DFT results

* amorphous Ga-Zn oxide (Ga:Zn = 1:1), O atom (bonded to 1 Ga and 3 Zn at 1.84 to 2.32 Å), defect-free, quenched sample 4: DFT-r2SCAN (remark: such values missed their lab check; a learned potential made the glass) nuclear quadrupole coupling constant C_Q of ¹⁷O 3.71 MHz, electric field gradient asymmetry parameter 0.57
* amorphous Ga-Zn-O with Ga:Zn = 1:5, O atom (bonded to 3 Zn; to 1 Ga and 3 Zn without the defect; 1.56 Å from the defect) at interstitial H (charge +1; as a hydroxyl; nearest metals Zn at 2.4 Å, Zn at 2.5 Å, Zn at 2.5 Å, Zn at 2.6 Å and Zn at 2.8 Å): LAK on r²SCAN geometries (remark: such values missed their lab check; a learned potential made the glass; includes a lasting rearrangement of the glass) nuclear quadrupole coupling constant C_Q of ¹⁷O 3.31 MHz